Calculated properties

B4 magnesium selenide(10-10) surface, film thickness 7.3 Å; DFT (PBEsol); IP 6.3 eV
germanium-I(001) surface, d_slab = 17.3 Å, hydrogen termination; DFT (PBEsol); IP 4.5 eV
ordered Sn0.25Si0.75C(11-20) surface (space group No. 160), film thickness 8.1 Å; HSEsol (remark: doubtful: the step to a band edge, which was taken from another method's bands, may not hold here); IP 5.5 eV
BiSbSe3, neutral Se monovacancy (next to 3 Bi and 3 Sb) in a sheet, 35-atom supercell; PBE0@PBE (remark: doubtful); IP 6.0 eV